When monoclinic HfMoO$_{5}$ (#6) is calculated with PBEsol, the computed bandgap is 0.55 eV.